First-principles data

r2SCAN meta-GGA predicts that a Zn atom (bonded to 4 O; 3.04 Å from the defect) at an O vacancy holding one H (charge +1; as H on metal; the missing O was bonded to 2 In and 2 Zn; nearest metals In at 2.1 Å, Zn at 2.2 Å, Zn at 2.6 Å, In at 2.6 Å and Zn at 3.3 Å) in amorphous In-Zn mixed oxide with a molar In-to-Zn ratio of 2:1 (remark: such values missed their lab check; a learned potential made the glass; the sign means little, as η is near 1) has a ⁶⁷Zn quadrupolar coupling constant C_Q of 22.6 MHz and a quadrupolar asymmetry of 0.96. r2SCAN+rVV10 gives the reaction Si-O + HF → Si-F + H-O of one molecule with one Si-O bond in OSG (SiCOH) with one methyl group per Si atom (modeled as Si22C22O33H66) (reactant complex at a single typical site: bond length 1.63 Å, Si under attack with 3 O and 1 C neighbors, departing O with 2 Si neighbors and a bond angle of 133°) (remark: the glass is a bond-switching model) a distance of the departing oxygen atom from the attacked silicon atom of 1.65 Å, a d(Si–F) between the attacked atom and the F from the molecule of 3.37 Å, a F(molecule)–H(transferred) distance of 0.95 Å and a r(leaving O···transferred H) of 1.69 Å. CCSD(T) with measured sublimation enthalpies and rev-vdW-DF2's formation energy of the solid gives the reaction TiI4(g) + 3/2 [AlI3]2(g) + 13/2 H2(g) → Al3Ti(s) + 13 HI(g) a ΔH_r at 298 K of 12.52 eV. LC-ωPBE-D3(BJ)/SMD//B3LYP-D4 predicts that the breaking of the Si-N bond by F⁻(aq) in silicon nitride modeled as the cluster Si(NHSiH3)2(NH2)-NHSiH3 (plus 3 explicit H2O, etchant conc. 1 M, proceeding associatively) (remark: this method missed its lab check; ωB97M-V's Si-N barriers are far below those from measured etch rates) has an activation free energy at 25 °C (largest rise from the reactants or any earlier minimum) of 89.1 kJ mol⁻¹ and a log10 of the Eyring rate constant per bond (s⁻¹) at 25 °C and 1 M etchant of -2.8. PBE0-D3(BJ)//ωB97X-D3(BJ) predicts that the gas-phase formation of Nb(SiH3)(CH3)2Cl2 and CH4 from Nb(CH3)3Cl2 and SiH4 by silylation (remark: not checked against measurements) has an enthalpy of the singlet transition state relative to the separated reactants at 298 K of 88.5 kJ mol⁻¹. PBEsol on r2SCAN geometries predicts that slip by 1/2[1-10] on (110) in CdS (F-43m) (remark: not checked against measurements) has a γ_us (normal relaxation only) of 644 mJ/m². B3LYP-D4/C-PCM predicts that the first intermediate in the aqueous cleavage of the Si-O bond of Si(OH)2F-OSiH3 (a cluster model of SiO2) by water (helped by acetic acid) (3 further explicit waters, etchant at 1 mol/L, associative path; at this point: adduct) has a d(Si–O) for the bond to the leaving group of 1.651 Å. r2SCAN + Landauer transport predicts that S at the Σ9 (221)[1-10] symmetric tilt grain boundary in fcc Rh (interstitial, 4.62 solute atoms per nm²) (remark: this method missed its lab check on pure metals' clean boundaries; may not be converged) has an excess specific resistance relative to the clean boundary of 0.099 fΩ m², an AR of 0.504 fΩ m², a mean reflection coefficient for electrons of 53.2 % and a conductance per area from the Landauer formula of 1.056 ×10¹⁵ S/m².